| compound | system | functional | unpaired-electron count n_unp at a net charge of +1 | unpaired-electron count n_unp at a net charge of 0 | unpaired-electron count n_unp at a net charge of -1 |
|---|---|---|---|---|---|
| perovskite ScYO3 | Mg on the Sc site | r2SCAN with HSE06 band edges | 0.00 | 1 | 0.00 |